According to r²SCAN+rVV10, a-Si22C18N21H39 (at.%, ρ = 2.007 g/cm³) (remark: a learned potential made the glass) has a vibrational specific heat (harmonic, T = 100 K) of 0.274 J/(g K), a vibrational specific heat (harmonic, T = 150 K) of 0.460 J/(g K), a vibrational specific heat (harmonic, T = 200 K) of 0.632 J/(g K), a vibrational specific heat (harmonic, T = 250 K) of 0.790 J/(g K), a vibrational specific heat (harmonic, T = 300 K) of 0.932 J/(g K) and a vibrational specific heat (harmonic, T = 400 K) of 1.16 J/(g K). At the r²SCAN+rVV10 level, a-Si0.4Al0.31Hf0.29O0.738N0.738 (remark: a learned potential made the glass) shows a vibrational specific heat (harmonic, T = 100 K) of 0.143 J/(g K), a vibrational specific heat (harmonic, T = 150 K) of 0.231 J/(g K), a vibrational specific heat (harmonic, T = 200 K) of 0.309 J/(g K), a vibrational specific heat (harmonic, T = 250 K) of 0.373 J/(g K), a vibrational specific heat (harmonic, T = 300 K) of 0.425 J/(g K) and a vibrational specific heat (harmonic, T = 400 K) of 0.499 J/(g K). According to r²SCAN, amorphous Mn75B25 (remark: a learned potential made the glass) has a vibrational specific heat (harmonic, T = 100 K) of 0.247 J/(g K), a vibrational specific heat (harmonic, T = 150 K) of 0.353 J/(g K), a vibrational specific heat (harmonic, T = 200 K) of 0.417 J/(g K), a vibrational specific heat (harmonic, T = 250 K) of 0.458 J/(g K), a vibrational specific heat (harmonic, T = 300 K) of 0.485 J/(g K) and a vibrational specific heat (harmonic, T = 400 K) of 0.517 J/(g K). According to r²SCAN+rVV10, a-(ZnO)0.658(In2O3)0.235(Ga2O3)0.107 (remark: a learned potential made the glass) has a vibrational specific heat (harmonic, T = 500 K) of 0.496 J/(g K) and a vibrational specific heat (harmonic, T = 600 K) of 0.509 J/(g K). At the r²SCAN+rVV10 level, a-Si46N46H8 (at.%, ρ = 2.984 g/cm³) (remark: a learned potential made the glass) shows a vibrational specific heat (harmonic, T = 500 K) of 0.978 J/(g K) and a vibrational specific heat (harmonic, T = 600 K) of 1.05 J/(g K). According to r²SCAN+rVV10, a-Ga12Se53S35 (remark: a learned potential made the glass) has a vibrational specific heat (harmonic, T = 500 K) of 0.394 J/(g K) and a vibrational specific heat (harmonic, T = 600 K) of 0.398 J/(g K). According to r²SCAN, amorphous Co60Ti19Si7B14 alloy (remark: a learned potential made the glass) has a vibrational specific heat (harmonic, T = 500 K) of 0.492 J/(g K) and a vibrational specific heat (harmonic, T = 600 K) of 0.500 J/(g K). At the r²SCAN+rVV10 level, a-Ge45Te55 (remark: a learned potential made the glass) shows a vibrational specific heat (harmonic, T = 100 K) of 0.192 J/(g K), a vibrational specific heat (harmonic, T = 150 K) of 0.217 J/(g K), a vibrational specific heat (harmonic, T = 200 K) of 0.227 J/(g K), a vibrational specific heat (harmonic, T = 250 K) of 0.232 J/(g K), a vibrational specific heat (harmonic, T = 300 K) of 0.235 J/(g K) and a vibrational specific heat (harmonic, T = 400 K) of 0.238 J/(g K). According to r²SCAN+rVV10, a-Si50N17H33 (at.%, ρ = 1.855 g/cm³) (remark: a learned potential made the glass) has a vibrational specific heat (harmonic, T = 500 K) of 1.11 J/(g K) and a vibrational specific heat (harmonic, T = 600 K) of 1.18 J/(g K). According to r²SCAN+rVV10, amorphous Si67La33 oxynitride with 55% N (remark: a learned potential made the glass) has a vibrational specific heat (harmonic, T = 500 K) of 0.581 J/(g K) and a vibrational specific heat (harmonic, T = 600 K) of 0.613 J/(g K). According to r²SCAN, a-Fe56Si20B24 (remark: a learned potential made the glass) has a vibrational specific heat (harmonic, T = 100 K) of 0.236 J/(g K), a vibrational specific heat (harmonic, T = 150 K) of 0.356 J/(g K), a vibrational specific heat (harmonic, T = 200 K) of 0.435 J/(g K), a vibrational specific heat (harmonic, T = 250 K) of 0.488 J/(g K), a vibrational specific heat (harmonic, T = 300 K) of 0.523 J/(g K) and a vibrational specific heat (harmonic, T = 400 K) of 0.564 J/(g K). According to r²SCAN+rVV10, a-(Al2O3)0.67(La2O3)0.33 (remark: a learned potential made the glass) has a vibrational specific heat (harmonic, T = 500 K) of 0.614 J/(g K) and a vibrational specific heat (harmonic, T = 600 K) of 0.640 J/(g K). At the r²SCAN level, amorphous Fe74Zr13Co6Si7 alloy (remark: a learned potential made the glass; some cells are partly ordered) shows a vibrational specific heat (harmonic, T = 100 K) of 0.235 J/(g K), a vibrational specific heat (harmonic, T = 150 K) of 0.315 J/(g K), a vibrational specific heat (harmonic, T = 200 K) of 0.356 J/(g K), a vibrational specific heat (harmonic, T = 250 K) of 0.378 J/(g K), a vibrational specific heat (harmonic, T = 300 K) of 0.391 J/(g K) and a vibrational specific heat (harmonic, T = 400 K) of 0.405 J/(g K). According to r²SCAN+rVV10, a-(TiO2)0.62(MgO)0.38 (remark: a learned potential made the glass) has a vibrational specific heat (harmonic, T = 500 K) of 0.886 J/(g K) and a vibrational specific heat (harmonic, T = 600 K) of 0.919 J/(g K). At the r²SCAN+rVV10 level, a-(Al2O3)0.389(HfO2)0.472(TiO2)0.139 (remark: a learned potential made the glass) shows a vibrational specific heat (harmonic, T = 500 K) of 0.539 J/(g K) and a vibrational specific heat (harmonic, T = 600 K) of 0.563 J/(g K). According to r²SCAN+rVV10, a-As49Te30Se21 (remark: a learned potential made the glass) has a vibrational specific heat (harmonic, T = 500 K) of 0.268 J/(g K) and a vibrational specific heat (harmonic, T = 600 K) of 0.269 J/(g K). At the r²SCAN+rVV10 level, amorphous Al34Ba30La28Si8 oxide (remark: a learned potential made the glass) shows a vibrational specific heat (harmonic, T = 500 K) of 0.464 J/(g K) and a vibrational specific heat (harmonic, T = 600 K) of 0.480 J/(g K). According to r²SCAN+rVV10, amorphous Al62Ti38 oxide (remark: a learned potential made the glass) has a vibrational specific heat (harmonic, T = 100 K) of 0.220 J/(g K), a vibrational specific heat (harmonic, T = 150 K) of 0.386 J/(g K), a vibrational specific heat (harmonic, T = 200 K) of 0.529 J/(g K), a vibrational specific heat (harmonic, T = 250 K) of 0.643 J/(g K), a vibrational specific heat (harmonic, T = 300 K) of 0.731 J/(g K) and a vibrational specific heat (harmonic, T = 400 K) of 0.850 J/(g K). According to r²SCAN+rVV10, a-(ZrO2)0.895(Ta2O5)0.105 (remark: a learned potential made the glass) has a vibrational specific heat (harmonic, T = 100 K) of 0.159 J/(g K), a vibrational specific heat (harmonic, T = 150 K) of 0.249 J/(g K), a vibrational specific heat (harmonic, T = 200 K) of 0.320 J/(g K), a vibrational specific heat (harmonic, T = 250 K) of 0.372 J/(g K), a vibrational specific heat (harmonic, T = 300 K) of 0.410 J/(g K) and a vibrational specific heat (harmonic, T = 400 K) of 0.459 J/(g K). According to r²SCAN+rVV10, a-Ge11As11Te16Se62 (remark: a learned potential made the glass) has a vibrational specific heat (harmonic, T = 500 K) of 0.286 J/(g K) and a vibrational specific heat (harmonic, T = 600 K) of 0.288 J/(g K). At the r²SCAN+rVV10 level, amorphous As23Sb23Se54 (remark: a learned potential made the glass) shows a vibrational specific heat (harmonic, T = 500 K) of 0.279 J/(g K) and a vibrational specific heat (harmonic, T = 600 K) of 0.281 J/(g K). At the r²SCAN+rVV10 level, a-B57N38H5 (at.%, ρ = 3.420 g/cm³) (remark: a learned potential made the glass; the glass is under strong stress) shows a vibrational specific heat (harmonic, T = 100 K) of 0.0622 J/(g K), a vibrational specific heat (harmonic, T = 150 K) of 0.186 J/(g K), a vibrational specific heat (harmonic, T = 200 K) of 0.355 J/(g K), a vibrational specific heat (harmonic, T = 250 K) of 0.542 J/(g K), a vibrational specific heat (harmonic, T = 300 K) of 0.729 J/(g K) and a vibrational specific heat (harmonic, T = 400 K) of 1.06 J/(g K). According to r²SCAN+rVV10, a-(HfO2)0.75(Ta2O5)0.181(Al2O3)0.069 (remark: a learned potential made the glass) has a vibrational specific heat (harmonic, T = 100 K) of 0.121 J/(g K), a vibrational specific heat (harmonic, T = 150 K) of 0.180 J/(g K), a vibrational specific heat (harmonic, T = 200 K) of 0.227 J/(g K), a vibrational specific heat (harmonic, T = 250 K) of 0.263 J/(g K), a vibrational specific heat (harmonic, T = 300 K) of 0.290 J/(g K) and a vibrational specific heat (harmonic, T = 400 K) of 0.326 J/(g K). According to r²SCAN+rVV10, a-(HfO2)0.6(ZrO2)0.289(Al2O3)0.083(La2O3)0.028 (remark: a learned potential made the glass) has a vibrational specific heat (harmonic, T = 500 K) of 0.399 J/(g K) and a vibrational specific heat (harmonic, T = 600 K) of 0.413 J/(g K).